Simulation summary

Task: estimate the GGA-PBE result for cesium strontium chloride [P1, no. 1] (fixed CsSrBr$_3$ cell).
Answer: conduction-band effective mass 0.46 m_e

Task: estimate the GGA-PBEsol result for SrPbTi$_2$O$_6$ [I4mm, no. 107] (remark: doubtful).
Answer: conduction-band effective mass 0.64 m_e

Q: What does BLYP+D3(BJ) give for Ga$_3$Al$_2$N$_5$ [R3m, no. 160] ((0001)-plane biaxial strain: +1.5%, cell clamped out of plane)?
A: The conduction-band effective mass is 0.22 m_e.

Q: What does GGA-PBEsol give for KNaMgF$_4$ [I4mm, no. 107] (biaxial ε$_∥$ = -3.6%, (001) plane)?
A: The conduction-band effective mass is 0.57 m_e.